First-principles data

formula	case	method	remark	closest Cl–Zr contact distance to the surface [Å]	largest Cl(adsorbate)–Zr(surface) bond distance [Å]	height along the surface normal, measured from the adsorbate-free slab's topmost heavy atom [Å]
bare monoclinic ZrO2(-111)	Cl atom (bonded to 2 Zr of the surface) of reacted SiMe3Cl (split into C3H9Si (on O) and Cl (on Zr)), coverage 0.75 per nm²	r2SCAN+rVV10	other products may be lower	2.58	3.12	0.9